Computed values

| formula | system | theory | shortest bond from adsorbate S to surface Ir [Å] |
|---|---|---|---|
| C2H5SH(ads) on clean Ir(111) | non-dissociative adsorption, θ = 0.98 nm⁻² | vdW-DF2 | 2.43 |